First-principles data

| Compound | System | Theory | Remark | Zn 2p3/2 chemical shift referenced to the substrate's own Zn 2p3/2 line [eV] |
|---|---|---|---|---|
| bare wurtzite ZnO(10-10) surface | surface Zn atom (bonded to 3 O, and to F of the adsorbate; level with the adsorbate-free surface's top heavy atom; Zn-O 1.89 to 2.02 Å, Zn-adsorbate F 2.07 Å) beside reacted HF (split into F (on Zn) and H (on O)), adsorption density 0.75 nm⁻² | HSE06 ΔSCF on r2SCAN+rVV10 geometries | its lab check passed, but had no case like this; other products may be lower | 0.32 |